(111) L12 Ag₃In surface, 9.8-Å-thick slab by r2SCAN+SOC -> WF 4.39 eV
(010) ZrTiSi₂ surface (P2₁/m), 7.4-Å-thick slab by GGA-PBEsol -> WF 3.76 eV
CaAl2C2 (P2/m), (110) surface, 7.5 Å film by RPBE -> WF 3.18 eV
(112̄0) AuAg surface (R3̄m), 7.2-Å-thick slab by GGA-PBEsol -> WF 4.72 eV
NbWS₃Se, neutral v_Nb in a sheet, 36 atoms per supercell by r²SCAN (remark: doubtful) -> WF 6.01 eV
indium metal, (111)-oriented slab, thickness ≈ 10 Å, Sr substituted for the outermost In by LDA -> WF 2.60 eV
(110) beta-strontium disilicide surface, 6.3-Å-thick slab by PBE+D4 -> WF 3.35 eV
(0001) rhombohedral elemental bismuth surface, 11.6-Å-thick slab by GGA-PBEsol -> WF 4.26 eV; vs observed: Bi (R-3m): work function = 4.4 eV (average over several experimental determinations)
SnGeS₄, Al_Ge in a sheet, 16.7% Al doping by GGA-PBEsol -> WF 6.63 eV
(0001) Zr₃C₂ surface (R3̄c), 5.4-Å-thick slab by LDA -> WF 4.30 eV
iridium monosilicide, (100)-oriented slab, thickness ≈ 8 Å, Cu substituted for the outermost Si by GGA-PBE -> WF 4.87 eV
(110) zinc-blende boron monoarsenide surface, 5.1-Å-thick slab by LDA -> WF 5.59 eV